crystal	space group	functional	result
Ca1 N2	I4/mmm, tetragonal	r²SCAN	lightness in the CIE L*a*b* color space 78; redness (a*) 10; b* -4; metric chroma C*_ab 11
Al1 Mg3 Pd6	P21/m, monoclinic	r²SCAN	minimum palladium–aluminum bond distance d_min 2.49 Å; minimum magnesium–palladium bond distance d_min 2.59 Å; d_NN(Pd–Pd) 2.72 Å
C3 Ca2 Mg1 O9	P31c, trigonal	r²SCAN	hydrostatic pressure coefficient of the energy gap 0.8 meV/GPa; calculated change in band gap per unit volumetric strain -0.07 eV; calculated derivative of the smallest direct gap with respect to ln V -0.23 eV; K 89.9 GPa
CuCoS4	P2/m	r²SCAN	bare conduction-electron plasma energy E_p 3.78 eV; smallest principal value of unscreened ħω_p 3.30 eV; lowest bulk plasmon energy 21.08 eV; solar absorptance of an opaque sample 59 %; luminous transmittance T_lum for a 10 nm thin film 58 %; hyperbolic bandwidth 0.00 eV
Hf1 Mg2 Ti1	R3m, rhombohedral	r²SCAN	Hf 5d orbital occupancy per atom 3.3; centre of gravity of the occupied Hf 5d states with respect to the Fermi energy -1.77 eV; Ti 3d orbital occupancy per atom 2.9; centre of gravity of the occupied Ti 3d states with respect to the Fermi energy -1.30 eV
La3SbO7	Cmcm	r²SCAN	Sb 5p orbital occupancy per atom 1.1; DOS-weighted average of E − E_VBM over occupied Sb 5p states -4.06 eV; O 2p orbital occupancy per atom 4.9; DOS-weighted average of E − E_VBM over occupied O 2p states -1.63 eV
C11H14N2O5	P-1, triclinic	r2SCAN+rVV10	atomic volume 9.1 Å3/atom
Ag2PbRuCl8	P-1	r2SCAN+rVV10	atomic volume 23.7 Å3/atom
Cu2 Ni1 P1 Se4	P1, triclinic	r²SCAN	mean Cu Bader volume 14.8 Å3; mean Ni Bader volume 14.3 Å3; mean P Bader volume 17.0 Å3; mean Se Bader volume 25.2 Å3
CeNi5Si2	Immm	r²SCAN	principal component of the electric field gradient at the silicon site 1.87 ×10²¹ V/m²; Si quadrupolar asymmetry parameter η_Q 0.42
Bi1 Ga1 O5 Sr2	Cmc21, orthorhombic	r²SCAN	Ga 4p orbital occupancy per atom 0.8; DOS-weighted average of E − E_VBM over occupied Ga 4p states -3.74 eV; O 2p orbital occupancy per atom 5.1; DOS-weighted average of E − E_VBM over occupied O 2p states -2.37 eV
C3H4N4Na2O7	C2/c, monoclinic	r2SCAN+rVV10	compression modulus 31 GPa
B2 O5 Ra2	P-1, triclinic	r2SCAN shifted to the HSE06 gap	principal refractive index at 589 nm (32° from a) 1.68; principal refractive index at 589 nm (axis inclined 20° to c) 1.73; principal refractive index at 589 nm (24° from b) 1.74
Ag2 Au1 Ca4 Zn1	R-3m, rhombohedral	r²SCAN	principal component of the electric field gradient at the silver site 0.40 ×10²¹ V/m²; Ag quadrupolar asymmetry parameter η_Q 0.00; principal component of the electric field gradient at the zinc site -0.18 ×10²¹ V/m²; Zn quadrupolar asymmetry parameter η_Q 0.00; magnitude of e²qQ/h at the Zn site 0.535 MHz; highest-frequency Zn NQR line 0.160 MHz
Ca3Mn2O7	I4/mmm	HSE	largest sphere-integrated Mn moment magnitude 2.50 Bohr magnetons
Fe2 Pd1 Rh3	P4/mmm, tetragonal	r²SCAN	ρ × λ (worst axis) 23.6 ×10⁻¹⁶ Ω m²; current spin polarisation P 39 %